First-principles data

r2SCAN run on NaLaSn2(P2S6)2 [P1, No. 1] finished: bulk modulus K = 24 GPa
r2SCAN run on KLaAlNbO6 [F-43m, No. 216] finished: bulk modulus K = 192 GPa
PBEsol run on Pr2MgSn4 [Pnma, No. 62] finished: bulk modulus K = 59 GPa
r2SCAN+U run on Ni17O4(AsO6)2(AsO4)4 [P2/m, No. 10] finished: bulk modulus K = 159 GPa
r2SCAN run on Fe8Co3Au [P4/mmm, No. 123] finished: bulk modulus K = 182 GPa
r2SCAN run on Cs4Sn2Br3Cl9 [Amm2, No. 38] finished: bulk modulus K = 11 GPa
r2SCAN+rVV10 run on LiIn2GeSb [R3m, No. 160] finished: bulk modulus K = 48 GPa
r2SCAN+U run on ilmenite-type manganese metastannate finished: bulk modulus K = 159 GPa; vs measured: MnSnO3 (perovskite, Pnma): bulk modulus = 196 GPa (powder, isothermal, high-pressure phase, extrapolated to zero pressure, K' assumed 4, diamond anvil cell XRD)
r2SCAN+rVV10 run on GaAl(H2S)BrCl5·H2O [P21, No. 4] finished: bulk modulus K = 8 GPa
r2SCAN+rVV10 run on V2Mo2O11 [P1, No. 1] finished: bulk modulus K = 101 GPa
PBEsol run on NaAuS [Ccc2, No. 37] finished: bulk modulus K = 30 GPa
r2SCAN run on Sc6Si10O29 [P-1, No. 2] finished: bulk modulus K = 119 GPa
r2SCAN run on VMn [Pm-3m], no spin finished: bulk modulus K = 261 GPa
r2SCAN run on ZnBe31O32 [P-43m] finished: bulk modulus K = 222 GPa
r2SCAN run on LiPtO(AsO4) [P-1, No. 2] finished: bulk modulus K = 84 GPa
r2SCAN run on K3BaTa4O12 [Im-3m, No. 229] finished: bulk modulus K = 206 GPa